Simulation summary

ordered Ge$_{0.75}$Si$_{0.25}$ in #160, (0001) plane strained biaxially by -1.5% by PBE0@PBE → theoretical VBM–CBM gap 1.42 eV
Li3Au in Fm-3m by revPBE+D3(BJ) → theoretical VBM–CBM gap 0.00 eV